1. MoCr2 in Fd-3m: optPBE-vdW density of states within about 0.4 eV of the Fermi energy 1.387 states/eV per atom
2. ordered Cd0.5Hg0.5Te in P4/nmm, #129, (4,4) superlattice: AM05 density of states within about 0.4 eV of the Fermi energy 0.461 states/eV per atom
3. In2Ag2La in I4/mmm, #139: GGA-PBEsol density of states within about 0.4 eV of the Fermi energy 0.611 states/eV per atom
4. AlCo2Si2 in P-3m1, #164: v2-sregTM density of states within about 0.4 eV of the Fermi energy 0.337 states/eV per atom